Calculated properties

Mn1 Ru1 Sc1 Si2 (I-4m2); DFT (r2SCAN); volume: 15.3 Å³ per atom